SnMg3S4 [P4/mmm] (+5.4% [100]/[001] shear strain) was studied in GGA-PBEsol, where its computed band gap equals 0.00 eV.